formula & case & functional & remark & energy of removal at the most favourable site found, using surface ligands where any are needed [eV] \\
\hline
W(110) surface carrying 7.1 adsorbed sulfur atoms per nm², with no termination before adsorption & removal of one surface atom as W(g), 0.85 nm² surface cell & RPBE//r2SCAN+rVV10 & not checked against measurements; an upper bound & 8.21 \\
SrO-terminated tetragonal SrTiO3(001), initially bare, with 0.8 O per nm² each replaced by 2 Cl & removal of one surface atom as SrCl2(g), 1.21 nm² surface cell & r2SCAN+rVV10 & not checked against measurements; an upper bound & 6.13 \\